- chlorinated monoclinic HfO₂(1̄11) surface with 2.3 terminal and 6.9 bridging Cl atoms per nm², reaction Mo(CO)6 → Mo(CO)5* + CO, 1.31 nm² cell: r2SCAN+rVV10 (remark: includes the strain of a crowded layer) Bader charge of the reacting Cl atom at the transition state -0.69 e, Bader charge of the reacting Mo atom at the transition state 1.41 e, Bader charge of the reacting C atom at the transition state 1.16 e
- bare β-Mo2N(001), reaction MoCl5 → MoCl4* + Cl*, 1.44 nm² cell: r2SCAN+rVV10 (remark: r2SCAN+rVV10's magnetism here may be an artefact; the slab has a lower form) Bader charge of the reacting Cl atom at the transition state -0.62 e